Within rSCAN, ordered Mg₀.₅Zn₀.₅In₂S₄ (F-43m) (remark: doubtful: it includes the strain energy of another functional's geometry) is found to have a MgIn₂S₄–ZnIn₂S₄ mixing energy (Fd-3m endmembers as reference) of 2.560 meV per atom.